Computed values

r2SCAN+rVV10 run on amorphous SiO2 with 4.1 OH/nm², gain peak (mostly the symmetric C-H stretch of CH2 bonded to two C) in the infrared difference spectrum (after less before, reacting groups only, field normal to the surface, 20 cm-1 line width) of the step O-H* + O-Si(nPr)Cl2* → (O)2Si(nPr)Cl* + HCl (earlier: Si(nPr)Cl3 binds at O-H and loses Cl as HCl), 1.5 nm² supercell (remark: not checked against measurements; one small patch, and a learned potential made the glass; the product may have lower forms) finished: IR intensity gain per cell, expressed as a single line of equal peak height = 24 km/mol
r2SCAN+rVV10 run on Si(111) with 100% of its topmost atoms present as Si–H (one H each), gain peak (mostly the symmetric C-H stretch of CH3 bonded to Si) in the infrared difference spectrum (after less before, reacting groups only, field normal to the surface, 20 cm-1 line width) of the step Si-H* + SiMe3(NMe2) → Si-SiMe3* + HNMe2, 1.2 nm² supercell (remark: not checked against measurements; the product may have lower forms) finished: IR intensity gain per cell, expressed as a single line of equal peak height = 11 km/mol